amorphous InGaZnO4 cooled from the melt at 270 K/ps, O atom (bonded to 2 In and 2 Zn; 3.92 Å from the defect) at interstitial H (charge +1; as a hydroxyl; nearest metals Ga at 2.4 Å, Zn at 2.6 Å, Ga at 2.6 Å, In at 2.7 Å and In at 2.7 Å) | r2SCAN meta-GGA (remark: such values missed their lab check; a learned potential made the glass) | C_Q(¹⁷O) 4.73 MHz | electric-field-gradient (EFG) asymmetry η 0.73